DFT results

CuAgZnSiS4 in I-4 was studied in DFT (LDA), where its electron effective mass m* equals 0.18 m_0.
Within DFT (LDA), Mg4Hg2Te3S3 in P1 is found to have an electron effective mass m* of 0.14 m_0.
Within DFT-PBEsol, InAl3As2Sb2 in Cm is found to have an electron effective mass m* of 0.10 m_0.
RbO in Immm was studied in BLYP, where its electron effective mass m* equals 0.73 m_0.
Cs2Li2SeTe in P4mm was studied in DFT (r2SCAN) (remark: doubtful: two programs disagree under PBEsol), where its electron effective mass m* equals 0.63 m_0.
BaSr3Mg2As4 in Cm was studied in DFT (r2SCAN) (remark: doubtful), where its electron effective mass m* equals 0.20 m_0.
Al2C3N6 in R-3c was studied in DFT-PBEsol, where its electron effective mass m* equals 0.98 m_0.
Within N12, BaGa2Te4 in P4/nbm is found to have an electron effective mass m* of 0.23 m_0.
Within hybrid DFT (HSE06), ordered In0.8Al0.2N in Imm2 is found to have an electron effective mass m* of 0.11 m_0.
Within hybrid DFT (HSE06), ordered InP0.5Sb0.5 in I-42d is found to have an electron effective mass m* of 0.05 m_0.
magnesium niobate (MgNb2O6) in C2/m was studied in hybrid DFT (HSE06) (remark: doubtful), where its electron effective mass m* equals 1.58 m_0.
Within DFT (r2SCAN), AcScSO6 in P312 is found to have an electron effective mass m* of 0.56 m_0.
Ag2GeMoN4 in I-4 was studied in r2SCAN+rVV10, where its electron effective mass m* equals 0.67 m_0.
Within DFT-PBEsol, magnesium germanium nitride (MgGeN2) in I-42d is found to have an electron effective mass m* of 0.23 m_0.
Within DFT (LDA), InAl4As4Sb in Imm2 is found to have an electron effective mass m* of 0.09 m_0.
KCd2InTe3Se in Cm was studied in r2SCAN+D3(BJ)-ATM, where its electron effective mass m* equals 0.14 m_0.